monoclinic MnSb₂S₄, +1.5% isotropic strain within the (001) plane
functional: r2SCAN+rVV10
magnetic moment per atom: 0.71 Bohr magnetons per atom

rhombohedral In₂O₃, +2% (0001) biaxial strain, out-of-plane dimension fixed
functional: PET-OMat-S+D3(BJ) (machine-learned potential)
elastic strain energy: 12.52 meV/atom
direction-averaged in-plane stress σ_ip (positive for tension): 7.332 GPa